{"formula": "HfTaMoSi6", "sg": "P2", "xc": "DFT-PBEsol", "mean distance from the Mo site to its 10 nearest neighbours [Å]": 2.684}
{"formula": "MoGeSi", "sg": "No. 8", "xc": "DFT (LDA)", "mean distance from the Mo site to its 10 nearest neighbours [Å]": 2.640}